Simulation summary

crystal  symmetry  functional  result
orthorhombic Al1 Ca1 Zn2  Cmcm  r2SCAN  ⟨V_Bader⟩(Ca) 14.0 Å3; ⟨V_Bader⟩(Zn) 22.1 Å3; ⟨V_Bader⟩(Al) 19.1 Å3
monoclinic As2 P1 Sc6 Se3  C2/m  r2SCAN  ⟨V_Bader⟩(Sc) 11.2 Å3; ⟨V_Bader⟩(As) 29.5 Å3; ⟨V_Bader⟩(P) 27.9 Å3; ⟨V_Bader⟩(Se) 29.6 Å3
monoclinic UO2(H2PO2)2·H2O  P2_1/c  r2SCAN+rVV10  ⟨V_Bader⟩(U) 14.3 Å3; ⟨V_Bader⟩(H) 7.0 Å3; ⟨V_Bader⟩(P) 4.9 Å3; ⟨V_Bader⟩(O) 16.8 Å3
orthorhombic Ca3 Mo2 O7  Cmc2_1  r2SCAN+U  ⟨V_Bader⟩(Ca) 11.8 Å3; ⟨V_Bader⟩(Mo) 10.4 Å3; ⟨V_Bader⟩(O) 13.7 Å3
orthorhombic Bi3 Cl4 O4 Y1  Pmm2  r2SCAN+rVV10  ⟨V_Bader⟩(Y) 13.0 Å3; ⟨V_Bader⟩(Bi) 18.2 Å3; ⟨V_Bader⟩(O) 11.8 Å3; ⟨V_Bader⟩(Cl) 26.1 Å3
trigonal Cd1 Cl6 Cs1 In1  P312  r2SCAN+rVV10  ⟨V_Bader⟩(Cs) 38.9 Å3; ⟨V_Bader⟩(Cd) 15.8 Å3; ⟨V_Bader⟩(In) 13.6 Å3; ⟨V_Bader⟩(Cl) 32.6 Å3
tetragonal Au1 Bi2 Ca1  P4/nmm  r2SCAN+rVV10  ⟨V_Bader⟩(Ca) 14.3 Å3; ⟨V_Bader⟩(Au) 25.1 Å3; ⟨V_Bader⟩(Bi) 33.0 Å3
orthorhombic Fe1 Se5 Ta2  Cmcm  r2SCAN+rVV10  ⟨V_Bader⟩(Fe) 12.0 Å3; ⟨V_Bader⟩(Ta) 13.3 Å3; ⟨V_Bader⟩(Se) 27.8 Å3
monoclinic Al1 Ca2 Ir2 Sn3  Cm  r2SCAN  ⟨V_Bader⟩(Ca) 13.9 Å3; ⟨V_Bader⟩(Ir) 29.6 Å3; ⟨V_Bader⟩(Al) 11.0 Å3; ⟨V_Bader⟩(Sn) 25.0 Å3
triclinic Li4 Na5 O14 Ti5  P1  r2SCAN+U  ⟨V_Bader⟩(Na) 7.3 Å3; ⟨V_Bader⟩(Li) 3.2 Å3; ⟨V_Bader⟩(Ti) 7.1 Å3; ⟨V_Bader⟩(O) 14.2 Å3
CaNiAl5  P4/mmm  r2SCAN  ⟨V_Bader⟩(Ca) 12.3 Å3; ⟨V_Bader⟩(Ni) 29.2 Å3; ⟨V_Bader⟩(Al) 15.9 Å3
monoclinic Bi6 Se13 Sr4  P2_1/m  r2SCAN+rVV10  ⟨V_Bader⟩(Sr) 19.8 Å3; ⟨V_Bader⟩(Bi) 24.2 Å3; ⟨V_Bader⟩(Se) 34.1 Å3
tetragonal Ba6 O2 Sb3  I4/mmm  r2SCAN+rVV10  ⟨V_Bader⟩(Ba) 29.2 Å3; ⟨V_Bader⟩(Sb) 58.7 Å3; ⟨V_Bader⟩(O) 18.6 Å3
orthorhombic Al9 Rh2 Sc3  Immm  r2SCAN  ⟨V_Bader⟩(Sc) 12.0 Å3; ⟨V_Bader⟩(Rh) 29.4 Å3; ⟨V_Bader⟩(Al) 15.7 Å3
orthorhombic Bi3 Pd1 Sr1  Pmn2_1  r2SCAN+rVV10  ⟨V_Bader⟩(Sr) 21.1 Å3; ⟨V_Bader⟩(Pd) 23.5 Å3; ⟨V_Bader⟩(Bi) 34.5 Å3
rhombohedral Ag1 Cl8 K3 Tl4  R-3m  r2SCAN+rVV10  ⟨V_Bader⟩(K) 20.3 Å3; ⟨V_Bader⟩(Tl) 32.0 Å3; ⟨V_Bader⟩(Ag) 21.9 Å3; ⟨V_Bader⟩(Cl) 33.0 Å3
CrSn2Se4  Pbam  r2SCAN  ⟨V_Bader⟩(Cr) 11.0 Å3; ⟨V_Bader⟩(Sn) 24.8 Å3; ⟨V_Bader⟩(Se) 29.6 Å3
orthorhombic Ir2 Ni1 Ru1  Pmmm  r2SCAN  ⟨V_Bader⟩(Ni) 9.8 Å3; ⟨V_Bader⟩(Ru) 12.7 Å3; ⟨V_Bader⟩(Ir) 15.1 Å3
monoclinic As2 B1 Pd6  P2_1/c  r2SCAN  ⟨V_Bader⟩(Pd) 16.3 Å3; ⟨V_Bader⟩(B) 6.1 Å3; ⟨V_Bader⟩(As) 15.4 Å3
triclinic Li1 Na3 O5 Ru1  P-1  r2SCAN  ⟨V_Bader⟩(Na) 7.7 Å3; ⟨V_Bader⟩(Li) 3.2 Å3; ⟨V_Bader⟩(Ru) 9.6 Å3; ⟨V_Bader⟩(O) 14.9 Å3
orthorhombic Cr1 Ni5  Cmmm  r2SCAN  ⟨V_Bader⟩(Cr) 9.6 Å3
tetragonal B1 Pd6 Sc2  P4/mmm  r2SCAN  ⟨V_Bader⟩(Sc) 10.4 Å3; ⟨V_Bader⟩(Pd) 18.2 Å3; ⟨V_Bader⟩(B) 6.1 Å3
monoclinic CaSiF6·2H2O  P2_1/c  r2SCAN  ⟨V_Bader⟩(Ca) 11.5 Å3; ⟨V_Bader⟩(H) 1.9 Å3; ⟨V_Bader⟩(Si) 2.3 Å3; ⟨V_Bader⟩(O) 15.5 Å3; ⟨V_Bader⟩(F) 13.6 Å3
triclinic C6H18MgN4O12S2  P-1  r2SCAN+rVV10  ⟨V_Bader⟩(N) 12.8 Å3; ⟨V_Bader⟩(H) 2.9 Å3; ⟨V_Bader⟩(Mg) 4.6 Å3; ⟨V_Bader⟩(C) 10.4 Å3; ⟨V_Bader⟩(O) 18.3 Å3; ⟨V_Bader⟩(S) 5.2 Å3
LaTmS3  Pnma  r2SCAN  ⟨V_Bader⟩(La) 20.6 Å3; ⟨V_Bader⟩(Tm) 14.4 Å3; ⟨V_Bader⟩(S) 27.5 Å3
Au3GeP7  P21/m  r2SCAN  ⟨V_Bader⟩(Au) 21.9 Å3; ⟨V_Bader⟩(Ge) 15.6 Å3; ⟨V_Bader⟩(P) 17.7 Å3
orthorhombic Cl2 Pd1 Se8  Pbca  r2SCAN+rVV10  ⟨V_Bader⟩(Pd) 19.2 Å3; ⟨V_Bader⟩(Se) 27.6 Å3; ⟨V_Bader⟩(Cl) 28.2 Å3
orthorhombic Au5 Y2 Zn5  Pmmm  r2SCAN  ⟨V_Bader⟩(Y) 16.3 Å3; ⟨V_Bader⟩(Au) 22.2 Å3; ⟨V_Bader⟩(Zn) 15.1 Å3
Sr2FeWO6  P21/c  r2SCAN+U  ⟨V_Bader⟩(Sr) 15.8 Å3; ⟨V_Bader⟩(Fe) 9.1 Å3; ⟨V_Bader⟩(W) 8.4 Å3; ⟨V_Bader⟩(O) 13.0 Å3
α-Sr3(PO4)2  R-3m  r2SCAN  ⟨V_Bader⟩(Sr) 15.9 Å3; ⟨V_Bader⟩(P) 2.7 Å3; ⟨V_Bader⟩(O) 14.1 Å3
orthorhombic Ca1 Mg3 Ni1  Cmmm  r2SCAN  ⟨V_Bader⟩(Ca) 16.6 Å3; ⟨V_Bader⟩(Mg) 16.4 Å3; ⟨V_Bader⟩(Ni) 45.1 Å3
EuRh3Ge7  R-3c  r2SCAN  ⟨V_Bader⟩(Eu) 17.5 Å3; ⟨V_Bader⟩(Rh) 18.3 Å3; ⟨V_Bader⟩(Ge) 16.4 Å3